Calculated properties

cubic lithium aluminum germanide (LiAlGe) [F-43m, cubic] by r2SCAN meta-GGA => maximum phonon frequency 423 1/cm, highest LO phonon frequency at Γ 354 1/cm, first moment of the normalized phonon density of states 254 1/cm, first-moment Debye temperature 488 K, largest gap in the vibrational density of states (VDOS) 38 1/cm, zero-point vibrational energy 47.3 meV per atom
orthorhombic barium iridium oxide (Ba6Ir5O16) [Cmce, orthorhombic] by r2SCAN meta-GGA (remark: has imaginary modes; may be too low, without LO-TO splitting) => maximum phonon frequency 712 1/cm
hexagonal BaGa(BO3)F2 [P63/m, hexagonal] by r2SCAN meta-GGA => maximum phonon frequency 1370 1/cm, highest LO phonon frequency at Γ 1370 1/cm, first moment of the normalized phonon density of states 419 1/cm, first-moment Debye temperature 804 K, largest gap in the vibrational density of states (VDOS) 301 1/cm, zero-point vibrational energy 77.9 meV per atom
trigonal calcium bismuth ruthenium oxide (CaBiRuO6) [P-31c, trigonal] by r2SCAN meta-GGA => maximum phonon frequency 657 1/cm, first moment of the normalized phonon density of states 344 1/cm, first-moment Debye temperature 660 K, largest gap in the vibrational density of states (VDOS) 58 1/cm, zero-point vibrational energy 64.0 meV per atom, specific heat c_v at 298 K 0.391 kJ/(kg K)